La6Ge2Bi (space group Immm) / DFT-r2SCAN / states at Fermi level with spin-orbit coupling 0.72 per eV per atom
Co4Ni15Ir (space group P4/mmm) / DFT-r2SCAN / states at Fermi level with spin-orbit coupling 1.05 per eV per atom / cohesive energy with spin-orbit coupling 4.65 eV/atom
Mn2TiTe4 (space group C2/m, #12) / DFT-r2SCAN / states at Fermi level with spin-orbit coupling 0.35 per eV per atom
Au3In (space group Pm-3m, #221) / DFT-r2SCAN / states at Fermi level with spin-orbit coupling 0.30 per eV per atom
Hf5MnZn4 (space group P4/mmm, #123) / DFT-r2SCAN / states at Fermi level with spin-orbit coupling 0.32 per eV per atom / cohesive energy with spin-orbit coupling 4.14 eV/atom
La2Pt4GaSb3 (space group P-4m2, #115) / DFT-r2SCAN / states at Fermi level with spin-orbit coupling 0.38 per eV per atom
Ta3Te2S4 (space group P3m1, #156) / r²SCAN+rVV10 / states at Fermi level with spin-orbit coupling 0.83 per eV per atom
Sc10Ge3Te3 (space group P-62m, #189) / DFT-r2SCAN / states at Fermi level with spin-orbit coupling 0.54 per eV per atom